First-principles data

Crystal  Space group  Case  Theory  Surface energy σ [J/m²]
InGa₄AsSb₄(100) surface  No. 44  film 4.3 angstroms in thickness  PET-MAD-S 1.6 (machine-learned potential)  0.47